crystal	symmetry	case	functional	remark	result
LaMnSbO6	P312	-	DFT-r2SCAN	-	hole mass (harmonic mean over directions) 2.809 m_e; largest spin moment on one atom 2.648 μB
orthorhombic Lu2ZrTiO7	Imma	-	OFR2	-	hole mass (harmonic mean over directions) 1.136 m_e
monoclinic ZnCd4Se2S3	C2	-	DFT (LDA)	-	hole mass (harmonic mean over directions) 0.222 m_e
monoclinic Cs2Tl3I5	C2/m	-	DFT-r2SCAN	doubtful	hole mass (harmonic mean over directions) 0.921 m_e
orthorhombic SrCaZnP2	Cmc2_1	-	DFT-PBEsol	-	hole mass (harmonic mean over directions) 0.333 m_e; shear modulus (Hill average) 35.74 GPa; Young's modulus (Hill average) 88.19 GPa; Poisson's ratio (Hill average) 0.234; longitudinal speed of sound in a polycrystal 5.243 km/s
Al3BP3As	Pmm2	-	DFT-PBEsol	-	hole mass (harmonic mean over directions) 0.399 m_e; shear modulus (Hill average) 51.79 GPa; Young's modulus (Hill average) 131.5 GPa; Poisson's ratio (Hill average) 0.269; Vickers hardness (empirical estimate) 7.821 GPa
monoclinic Cd5ZnS4TeSe	Pm	-	DFT-PBEsol	-	hole mass (harmonic mean over directions) 0.233 m_e; energy of mixing from Cd5ZnS4Se2 and Cd5ZnS4Te2 in the Pmm2 structure 0.665 meV/atom
RhTeBr	P21/m	sheet, 2 layers	EV93	doubtful	hole mass (harmonic mean over directions) 0.322 m_e